Computed values

At the MS0 level, RhPtZnIn (Pmmm) shows a formation energy per atom of -0.47 eV/atom.
According to RPA@r²SCAN, AlPd2Cu (Fm-3m) has a formation energy per atom of -0.65 eV/atom.
According to HSE06, WBiO4 (Pnc2) has a formation energy per atom of -1.58 eV/atom.
At the HSE06 level, ZnPb3O4 (Pmm2) (remark: doubtful: it includes the strain energy of another functional's geometry) shows a formation energy per atom of -1.04 eV/atom.
At the HSE06 level, LaAu4Ag2 (I4/mmm) shows a formation energy per atom of -0.44 eV/atom.
At the PBEsol level, ordered Ga0.5Al1.5NBi (Cmm2) shows a formation energy per atom of -0.25 eV/atom.
At the PBEsol+D3(BJ) level, CsLiHgF6 (P312) shows a formation energy per atom of -1.79 eV/atom.
According to r2SCAN, SnHfO4 (Pmmm) has a formation energy per atom of -2.81 eV/atom.
At the PET-OMat-S (machine-learned potential) level, ordered Hf0.5Ti0.5Se2 (Pmn21) shows a formation energy per atom of -1.05 eV/atom.
At the vdW-DF3-opt1 level, BaMg2PAs (P3m1) shows a formation energy per atom of -1.01 eV/atom.
At the r2SCAN level, PbCl2F (I4/mmm) shows a formation energy per atom of -1.39 eV/atom.
At the SevenNet-l3i5 (machine-learned potential) level, TaMoCo4 (F-43m) shows a formation energy per atom of -0.19 eV/atom.
According to LDA, ordered BiSeI0.5Cl0.5 (Cm) has a formation energy per atom of -0.62 eV/atom.
At the HSE06 level, ordered Ge0.75Sn0.25 (R-3m) (remark: doubtful: it includes the strain energy of another functional's geometry) shows a formation energy per atom of 0.05 eV/atom.
According to PET-MAD-S 1.6 (machine-learned potential), Ba2MgCd3Ge4 (C222) has a formation energy per atom of -0.47 eV/atom.
At the r2SCAN level, LuMoN3 (Ama2) shows a formation energy per atom of -1.06 eV/atom.